Calculated properties

Formula; Symmetry; Functional; Mean hole mass in HSE06 [mₑ]
Ag₂CuPS₄; I4̄, No. 82; HSE06 with spin-orbit coupling where it matters, averaged at 300 K, over all directions; 1.03